r2SCAN gives the Li_Ge defect in α-quartz GeO2 a net atomic charge of Li from Bader analysis, defect charge state +3 of 0.91 e, a net atomic charge of Li from Bader analysis, defect charge state +2 of 0.91 e, a net atomic charge of Li from Bader analysis, defect charge state +1 of 0.93 e, a net atomic charge of Li from Bader analysis, defect charge state 0 of 0.91 e, a net atomic charge of Li from Bader analysis, defect charge state -1 of 0.91 e and a net atomic charge of Li from Bader analysis, defect charge state -2 of 0.89 e. r2SCAN predicts that the Li_Pb defect in orthorhombic perovskite PbZrO3 in Pbam, No. 55 (Wyckoff site 4g, coordinated by 4 O atoms, average bond length 2.50 Å) has a net atomic charge of Li from Bader analysis, defect charge state +1 of 0.91 e and a net atomic charge of Li from Bader analysis, defect charge state -1 of 0.91 e.